1. Sr2PtZnN (space group P4/mmm, no. 123): DFT (PBEsol) volume 21.9 Å³ per atom
2. Cs2RbTlCl4 (space group I4/mmm, no. 139): SCAN+rVV10 volume 37.6 Å³ per atom
3. ZrMnAu4 (space group C2/m, no. 12): r²SCAN+rVV10 volume 17.6 Å³ per atom
4. B20 RuGe (space group P2_13, no. 198), ε_[111] = -1%, uniaxial: HSE12s volume 13.8 Å³ per atom
5. ZrSi3Ge4 (space group R3m, no. 160): DFT (PBEsol) volume 22.8 Å³ per atom
6. Ni2AuZn (space group C2/m, no. 12): PET-OMat-S (machine-learned potential) volume 13.2 Å³ per atom
7. BAl3P2Sb2 (space group Cm, no. 8): r2SCAN meta-GGA volume 22.1 Å³ per atom
8. ScInSb2Se6 (space group R3m, no. 160): rVV10 volume 27.0 Å³ per atom